We ran ωB97X-D3(BJ) on gaseous IrS (name: iridium monosulfide) and found that its distance between Ir and S is 2.046 angstrom.